We ran PBEsol on Fe5RuPd4 (Cmmm) ((100) biaxial strain, ε = -2%) and found that its lattice constant a is 3.848 Å, its lattice constant b is 18.39 Å, its lattice constant c is 3.594 Å, its density is 10.52 g/cm³, its mean distance to the nearest neighbour is 2.557 Å and its shortest distance from Fe to its first shell of neighbours is 2.523 Å.

When ordered In0.2Al0.8P0.4As0.6 (Imm2) is calculated with vdW-DF, the calculated band gap is 1.18 eV.